Calculated properties

ordered Ga0.2Al0.8N (I4/m), +1.5% uniaxial deformation along [001], cell otherwise fixed by HSE06 hybrid DFT -> calculated minimum direct energy gap 5.082 eV
Mg5ZnO6 (P-3m1) by DFT (PBEsol) -> calculated minimum direct energy gap 3.444 eV